DFT results

Calculations on hexagonal Hg4I in P6/mmm with r2SCAN+rVV10, for the best-conducting or the mean polarisation yield an energy of the lowest plasmon for the best-conducting or the mean polarisation of 6.42 eV.
With r2SCAN, we obtain for trigonal MgAgTlCl6 in P312 a density-of-states mass of the electrons of 0.66 mₑ, an electron mass in the lightest direction of 0.67 mₑ, an electron mass in the heaviest direction of 0.73 mₑ, an electrons' distance to the next band at their edge of 3.59 eV, a density-of-states mass of the holes in r2SCAN of 10.02 mₑ and a hole mass in the lightest direction of 2.25 mₑ.
With r2SCAN+rVV10, we obtain for cubic PdSiSe in P2_13 a density of 6.70 g/cm³, an energy above competing phases of 165 meV/atom and a cohesive energy of 4.42 eV/atom.
With r2SCAN+rVV10, we obtain for RbSeCN in Cm a computed band gap of 4.2 eV.
Calculations on hexagonal ThIBr in P6_3/mmc with rev-vdW-DF2 yield a net moment of 0.0 μB/atom.
Calculations on Zr2Nb3 in I4/mmm with PBE yield a density of 7.67 g/cm³, an energy above competing phases of 87 meV/atom, a cohesive energy of 6.58 eV/atom and a states at Fermi level of 1.74 per eV per atom.
With r2SCAN+rVV10, we obtain for rhombohedral Bi2Tl2BaSe2 in R-3m a net moment of 0.0 μB/atom.
With r2SCAN, we obtain for trigonal CdBaLi2As2 in P3m1 a volume of 23 Å³/atom.
Calculations on monoclinic BiRbO2 in C2/c with r2SCAN (remark: without LO-TO splitting) yield a top optical phonon of 553 cm-1.
With HSE06, we obtain for indium vanadate-V a computed least direct gap of 3.05 eV.
Calculations on Tl2FeIF4 in P4/mmm with r2SCAN yield a net moment of 0.0 μB/atom.
Calculations on orthorhombic Al9Ir3Y2 in Cmcm with r2SCAN yield an energy of formation of -0.9 eV/atom.